crystal; system; theory; remark; ¹¹⁵In C_Q [MHz]
amorphous In-Zn oxide (In:Zn = 2:1); "In atom (bonded to 6 O; 2.48 Å from the defect) at interstitial H (charge +1; as a hydroxyl; nearest metals Zn at 2.4 Å, In at 2.5 Å, In at 2.6 Å, In at 2.7 Å and Zn at 2.8 Å)"; HSE06 on r2SCAN geometries; "such values missed their lab check, which had only other elements; a learned potential made the glass"; -278